Computed values

Crystal & System & Method & Remark & Ruthenium–hydrogen bond length [Å] & Smallest bond length d(Ru–Ru) [Å] & Longest Ru–Ru bond length [Å] & d(Ru–Si_ads) [Å] \\
\hline
clean Ru(0001) & surface Ru atom (bonded to H and 9 Ru, and to Si of the adsorbate; 0.1 Å above the adsorbate-free surface's top heavy atom; one of 3 alike) beside reacted SiH4 (split into SiH (on Ru) and 3 × H (on Ru)), adsorbed at a surface density of 0.99 × 10¹⁴ per cm² & r²SCAN+rVV10 & other products may be lower & 1.80 & 2.62 & 2.83 & 2.35 \\